DFT results

## As4 B1 Ga3 (P1), V_As[0] center (site 1 of 4), simulation box of 32 atoms
HSE results
calculated max. energy gap near E_F: 0.755 eV
calculated energy gap between occupied and unoccupied states: 0.000 eV